{"compound": "Janus monolayer of SnS-type SnSiS2 with the SiS half above and the SnS half below", "system": "paraelectric phase, fully relaxed", "method": "r2SCAN meta-GGA", "remark": "not checked against measurements; the gap closes away from the polar form, so it's sensitive to the k-mesh", "energy relative to the polar phase [meV per 4-atom cell]": 394.06}
{"compound": "an SnS-type monolayer of SnGeSeTe (Ge and Te above, Sn and Se below)", "system": "in a form with the polar displacement turned along the zigzag axis, on the polar form's lattice", "method": "r²SCAN+rVV10", "remark": "not checked against measurements", "energy relative to the polar phase [meV per 4-atom cell]": 85.46}
{"compound": "1L-SnSe in the SnS-type phase", "system": "at +4% strain along the zigzag axis with the other axis held, in a form that is relaxed from a start with the two planes slid opposite ways, and the metals close together between the chalcogens, on the polar form's lattice", "method": "r²SCAN+rVV10", "remark": "not checked against measurements", "energy relative to the polar phase [meV per 4-atom cell]": 263.01}
{"compound": "Janus monolayer of SnS-type SnGeSe2 with the GeSe half above and the SnSe half below", "system": "polar distortion along zigzag, clamped to the polar-phase lattice constants", "method": "r²SCAN+rVV10", "remark": "not checked against measurements", "energy relative to the polar phase [meV per 4-atom cell]": 296.44}